{"formula": "HfGaAlMgO6", "sg": "No. 146", "xc": "hybrid DFT (HSE06)", "calculated band gap [eV]": 6.48}
{"formula": "Ru-Al compound RuAl5", "sg": "No. 123", "xc": "DFT (PBEsol)", "calculated band gap [eV]": 0.00}
{"formula": "SrH4O2Br2", "sg": "No. 12", "xc": "hybrid DFT (HSE06)", "calculated band gap [eV]": 6.13}
{"formula": "manganese platinum sulfide MnPtS2", "sg": "No. 166", "case": "AFM, alternating (11-20) planes", "xc": "DFT (r2SCAN)", "calculated band gap [eV]": 0.00}
{"formula": "C8H9NOSe", "sg": "P-1", "case": "at 1.5 GPa", "xc": "GAM", "calculated band gap [eV]": 2.80}
{"formula": "L21 AlVMn2", "xc": "DFT (r2SCAN)", "remark": "doubtful", "calculated band gap [eV]": 0.00}
{"formula": "Mo4SSe3Te4", "sg": "No. 8", "case": "+3.6% shear, axes [010] and [100]", "xc": "DFT (LDA)", "calculated band gap [eV]": 0.51}
{"formula": "C18H14O2Se2", "sg": "No. 2", "xc": "r2SCAN+D3(BJ)", "calculated band gap [eV]": 0.75}